Calculated properties

- Si3N4 with an amorphous structure, one He atom, transition-state structure in the ring of 5 Si and 5 N forming one cell's limiting constriction, whose centre lies 1.91 Å from the nearest atom of the undistorted network, shortest contact 2.10 Å from guest He to host N: r2SCAN+rVV10 (remark: a learned potential made the glass) net atomic charge on He (Bader) -0.06 e, largest atomic displacement u_max (glass atoms only) 0.20 Å, glass deformation energy E_def 0.24 eV
- near-interface Si dangling bond backed by three O, SiO2 on Si0.75Ge0.25(001) strained to Si, 3.6 Å into the amorphous SiO2 from interface 2, total charge 0, reaction: Si-H → bare Si + H on a nearby anion: r2SCAN + harmonic transition-state theory (remark: one path at one site in one model; only H's modes are counted; no tunnelling; the same calculation in HSE06 missed its lab check) H/D KIE for the forward step at 125 °C 2.1, H/D KIE for the forward step at 400 °C 1.7, k_H/k_D for the reverse reaction at 125 °C 3.8, k_H/k_D for the reverse reaction at 400 °C 2.4